Calculated properties

According to r2SCAN on r2SCAN+rVV10 geometries, a surface Al atom (bonded to 3 O, and to Cl of the adsorbate; 0.4 Å above the adsorbate-free surface's top heavy atom) beside reacted WOCl4 (split into Cl2OW (on Al and O) and 2 × Cl (on Al)) on bare α-Al2O3(0001) (coverage 0.73 per nm²) (remark: other products may be lower) has a net Bader charge of the aluminum atom in the ground state of 2.46 e and a QTAIM charge of Al in the presence of the core hole, including the hole's charge of 2.89 e.
According to r²SCAN, the complex formed by a gallium atom occupying an aluminum lattice site and a lithium atom occupying an aluminum lattice site (GaAl–LiAl) in wurtzite aluminum nitride (defect charge of -2) has an Al Bader charge (one atom, 3.8 Å from the defect center) of 2.41 e and a mean QTAIM charge q(Al) of 2 atoms 4.4 Å from the centre of the defect of 2.41 e.